non-crystalline In–Ga–Zn oxide with [In]:[Ga]:[Zn] = 3:1:2, O atom (bonded to 2 In and 2 Zn; 3.24 Å from the defect) at interstitial H (charge +1; as a hydroxyl; nearest metals Zn at 2.3 Å, Zn at 2.5 Å, Zn at 2.8 Å, Ga at 3.1 Å and Zn at 3.1 Å) / LAK on r²SCAN geometries (remark: such values missed their lab check; a learned potential made the glass; the sign means little, as η is near 1) / quadrupole coupling C_Q of ¹⁷O -1.71 MHz